First-principles data

wurtzite CdSe (P63mc) / PET-OMat-S (machine-learned potential) / lowest zone-centre optic mode frequency (negative when imaginary): 37.34 cm-1